compound  symmetry  case  expt.  method  result
CsCl-type osmium monosilicide  -  compare: structure  OsSi (P213): formation enthalpy = -65.2 kJ/mol, or -0.338 eV/atom (298 K)  BEEF-vdW  DFT formation energy E_form (BEEF-vdW) -0.328 eV per atom; σ(ΔEf) over the BEEF-vdW ensemble 0.225 eV per atom; uncertainty in the energy above the trial's reported lower-energy polymorph 82 meV atom⁻¹; percentage of ensemble members favoring it over the trial's reported lower-energy structure 45 %
Pt₂GaPb₂  P3̄m1  compare: mixture  -  BEEF-vdW  DFT formation energy E_form (BEEF-vdW) -0.286 eV per atom; σ(ΔEf) over the BEEF-vdW ensemble 0.066 eV per atom; ensemble error estimate for the energy with respect to the mixture of competing phases 37 meV atom⁻¹; share of ensemble functionals that energetically favor it over the mixture of competing phases 8 %